Task: estimate the DFT-r2SCAN result for Ir5Pd (Cmmm, no. 65).
Answer: resistivity times mean free path along worst axis 7.09 ×10⁻¹⁶ Ω m²

Q: What does DFT-r2SCAN give for CaYIn4O8 (R3m)?
A: The resistivity times mean free path along worst axis is 54.7 ×10⁻¹⁶ Ω m².

Task: estimate the DFT-r2SCAN result for ZrCuInGa (Pmmm, no. 47).
Answer: resistivity times mean free path along worst axis 24.1 ×10⁻¹⁶ Ω m²

Task: estimate the DFT-r2SCAN result for PdAgAl2 (P4/mmm, no. 123).
Answer: resistivity times mean free path along worst axis 11.6 ×10⁻¹⁶ Ω m²

Task: estimate the DFT-r2SCAN result for titanium monoantimonide (TiSb) (P63/mmc, no. 194).
Answer: resistivity times mean free path along worst axis 90.4 ×10⁻¹⁶ Ω m²

Q: What does DFT-r2SCAN give for Ca2RhPdP2 (Pmc21, no. 26)?
A: The resistivity times mean free path along worst axis is 32.7 ×10⁻¹⁶ Ω m².

Q: What does DFT-r2SCAN give for MgPd2Au (P4/mmm, no. 123)?
A: The resistivity times mean free path along worst axis is 11.9 ×10⁻¹⁶ Ω m².

Q: What does r²SCAN+rVV10 give for Ba2Rh3Bi4 (Fmmm, no. 69)?
A: The resistivity times mean free path along worst axis is 54.7 ×10⁻¹⁶ Ω m² and the spin polarisation of current is 47 %.

Q: What does DFT-r2SCAN give for Fe4Rh5Pd2 (C2/m, no. 12)?
A: The resistivity times mean free path along worst axis is 14.8 ×10⁻¹⁶ Ω m² and the spin polarisation of current is 62 %.

Task: estimate the DFT-r2SCAN result for BaSr4Ga2 (Cmmm).
Answer: resistivity times mean free path along worst axis 52.9 ×10⁻¹⁶ Ω m²

Task: estimate the DFT-r2SCAN result for Sr2NiRh3As4 (P-4m2, no. 115).
Answer: resistivity times mean free path along worst axis 36.1 ×10⁻¹⁶ Ω m²

Q: What does DFT-r2SCAN give for CaLaCu10 (Pmmm, no. 47)?
A: The resistivity times mean free path along worst axis is 20.3 ×10⁻¹⁶ Ω m².